Simulation summary

amino-functionalized HfO₂(001) (monoclinic phase, μ-NH₂ coverage 3.8/nm², μ-OH coverage 3.8/nm²), HfCl4 adsorbed on a full inhibitor layer of aniline (bound by aniline + NH2* → C6H6N* + NH3; 3.8 per nm²), 1.06 nm² cell
functional: rev-vdW-DF2//r2SCAN+rVV10
remark: not checked against measurements; the slab has a lower form
energy of molecular adsorption, with negative values meaning bound: -0.47 eV